gaseous Mg(NCO)2 was studied in PBE0-D3(BJ), where its Mg-L bond length (L bound through N) equals 1.861 Å, its IAO charge on the central Mg equals 1.69 e and its Bader charge of the central Mg atom equals 1.76 e.